{"compound": "HgWS₂", "space_group": "P-6m2", "system": "compare: mixture", "method": "DFT-LDA", "computed LDA band gap [eV]": 0.00}